Simulation summary

With r2SCAN, we obtain for ordered SrS0.8Se0.2 (100) (C2/m) (18.4 Å thick) a theoretical band gap of 1.26 eV.
Calculations on the (010) surface of NaO2Br (P21/c) (17.0 Å film) with HISS yield a theoretical E_g^dir of 4.491 eV.
Calculations on the (10-10) surface of Ta2Nb (P-3m1) (4.0 Å film) with LDA (VWN) yield a D(E) averaged from about 0.2 eV below to about 0.2 eV above E_F of 1.694 states/eV per atom.
Calculations on Ru substituting for Ir in IrSn (P-3m1) (1 in 18) with GAM (remark: doubtful: it includes the strain energy of another functional's geometry) yield a substitutional energy of 0.70 eV.
With HSE06, we obtain for the (110) surface of TiNbCN (I41md) (7.7 Å film) (remark: doubtful: it includes the strain energy of another functional's geometry) an E_surf of 3.18 J/m2.
Calculations on HfNbWC3 (11-20) (P3m1) (7.9 Å thick) with PBEsol yield a D(E) averaged from about 0.2 eV below to about 0.2 eV above E_F of 0.423 states/eV per atom.
With EAM (force field), we obtain for CoPdNi2 (11-20) (P-6m2) (5.1 Å thick) an E_surf of 1.87 J/m2.
With SevenNet-l3i5 (machine-learned potential), we obtain for Hf4C2SO (C2/m) a volume of 13.7 Å3/atom.
With r2SCAN, we obtain for ordered In0.4Ga0.2Al0.4As (100) (C2) (9.2 Å thick) a theoretical E_g^dir of 1.145 eV.
Calculations on a (001) film of Ca3Ni4In4 (about 8 Å thick (on the ordered crystal's own axes)) with SG4 yield a vacuum work function of 4.01 eV.
With optB88-vdW, we obtain for Y3PdAg2 (P4/mmm) (remark: doubtful: it includes the strain energy of another functional's geometry) a formation energy per atom of -0.56 eV atom⁻¹.
With PBEsol, we obtain for Hf2CrRh (110) (P4/mmm) (6.8 Å thick) a D(E) averaged from about 0.2 eV below to about 0.2 eV above E_F of 0.873 states/eV per atom, a spin polarisation near the Fermi level of -35.91 % and a largest on-site spin moment of 2.536 μ_B.
Calculations on P substituting for Se in BiSeO (I4/mmm) (1 in 10) with HSE06 yield a theoretical widest band gap in the vicinity of the Fermi level of 0.540 eV, a theoretical gap between the highest occupied and lowest unoccupied levels of 0.000 eV, a total magnetization of the cell of 1 μ_B and a largest on-site spin moment of 0.199 μ_B.
With PET-OMAD-S (machine-learned potential), we obtain for a neutral S antisite on the Se site (site 4 of 5) in ordered PtS0.8SeTe0.2 (P3m1) (45-atom simulation cell, with respect to the elemental phases) (remark: doubtful: it includes the strain energy of another functional's geometry) a defect formation enthalpy ΔH_f of 0.00 eV.
Calculations on Fe5Ni6Cu (010) (Cmmm) (15.8 Å thick) with r2SCAN yield a vacuum work function of 4.67 eV.
Calculations on AcHO2 (100) (P21) (12.7 Å thick) with HSE06 yield a theoretical E_g^dir of 4.562 eV.